Calculated properties

## Zr5TaIr2 (P-4m2)
SevenNet-l3i5 (machine-learned potential) results
bulk modulus B: 140 GPa

## VW₂ (I4/mmm, #139)
r2SCAN+SOC results
DOS within ~0.2 eV of EF: 0.453 states/eV per atom
mean magnitude of the group velocity on the Fermi surface: 6.429 10⁵ m/s